Simulation summary

Compound & Symmetry & Case & Theory & Remark & a$_{iso}$(⁷³Ge) [MHz] & Uniaxial part (A∥ − A$_{iso}$)/2 of the Ge-73 hyperfine tensor [MHz] \\
\hline
argutite (GeO$_{2}$) & - & Cu on the Ge site ($\mathrm{Cu_{Ge}}$), charge -1, spin 1, about D2h symmetry, nucleus: Ge with 6 O at 1.84 to 1.92 Å, 2.85 Å from the atom with the most spin, mean of 2 alike & PBEsol on HSE06 geometries & the isotropic part lacks core polarization & 4.06 & 0.11 \\
zincblende Si$_{0.5}$Ge$_{0.5}$ & No. 216 & native Ge interstitial ($\mathrm{Ge_{i}}$), an ordered alloy, charge +1, spin 1/2, about Cs symmetry, nucleus: Ge with 4 Si at 2.40 to 2.43 Å, 3.18 Å from the atom with the most spin, mean of 2 alike & PBEsol on HSE06 geometries & this charge is never the stable one; the isotropic part lacks core polarization & -12.3 & -0.58 \\
diamond-cubic Ge & Fd-3m & interstitial Ge, at the measured lattice, charge +1, spin 1/2, about Cs symmetry, nucleus: Ge with 4 Ge at 2.44 to 2.46 Å, 3.39 Å from the atom with the most spin, mean of 2 alike & HSE & this charge is never the stable one; the isotropic part lacks core polarization & -9.74 & -0.33 \\